Simulation summary

r2SCAN+rVV10 predicts that methoxo(methyl)bis(methylcyclopentadienyl)hafnium adsorbed on a full inhibitor layer of bis(dimethylamino)dimethylsilane (bound by SiMe2(NMe2)2 → SiC6H17N2* + ½ H2; 1.9 per nm²) on clean Ru(0001) surface (supercell area of 1.57 nm²) (remark: not checked against measurements) has an E_ads of the molecule (negative = bound) of -0.82 eV.